Calculated properties

With r2SCAN on HSE06 geometries, we obtain for the complex formed by N substituting for O and N substituting for O (NO–NO) in sapphire (Al₂O₃) (charge -1, spin 1/2, about C1 symmetry, nucleus: Al with 5 O at 1.87 to 1.98 Å and 1 N at 1.88 Å, 1.88 Å from the atom with the most spin) a ²⁷Al CQ of -6.46 MHz and a Voronoi spin population of the atom of 0.003 electrons.